Q: What does optB86b-vdW give for Sn4CdHgSe2Te4 [C2] (remark: doubtful: it includes the strain energy of another functional's geometry)?
A: The Sn2HgSeTe2–Sn2CdSeTe2 mixing energy (Imm2 endmembers as reference) is 2.581 meV per atom.